formula & symmetry & system & method & surface energy [J m-2] \\
\hline
Au1 V1 & P21/m & (0 1 0) surface plane, 5.5 Å film & r²SCAN & 1.39 \\